Computed values

## trigonal Sn3S2Te4 (P3m1)
HSE06 hybrid DFT results
calculated VBM–CBM gap: 0.00 eV

## monoclinic LiHg2TlSeS3 (Cm)
DFT (PBEsol) results
atomic volume: 25.1 Å^3/atom

## In2S3 (R-3c), +0.5% biaxial strain in the (10-10) plane
PET-MAD-S 1.6+D3(BJ) (machine-learned potential) results
lowest q = 0 optical phonon frequency ν_opt (minus sign if imaginary): 64.56 1/cm

## hexagonal ZrNiSi (P-62m)
r2SCAN+rVV10+SOC results
atomic volume: 14.8 Å^3/atom